First-principles data

Q: What does GFN1-xTB (tight binding) give for N4PbSi2 (space group No. 74)?
A: The volume per atom is 10.6 Å³ per atom.